| Compound | Case | Method | Remark | Mean d(cation–NH2) for NH2 bonded to 1 cation on the face with lower E_vac [Å] | Average net Bader charge of NH2 with 1 cation neighbor at the lower-vacuum-level surface [e] | Mean d(cation–NH3) for NH3 bonded to 1 cation on the face with lower E_vac [Å] | Average net Bader charge of NH3 with 1 cation neighbor at the lower-vacuum-level surface [e] | Average metal–oxygen bond distance for O bonded to 3 cations on the side with the lower vacuum level [Å] | Average Bader charge QB of oxygen with 3 neighbouring cations at the face where the vacuum level is lower [e] |
|---|---|---|---|---|---|---|---|---|---|
| free-standing (011) slab of monoclinic (P21/c) Hf0.5Zr0.5O2 with 8 cation layers | Hf/Zr alternating plane by plane, after adsorption of 3 NH3 per side per 38 Å² cell | r2SCAN+rVV10 | not checked against measurements; sensitive to the arrangement of H | 2.18 | -0.67 | 2.43 | 0.02 | 2.11 | -1.31 |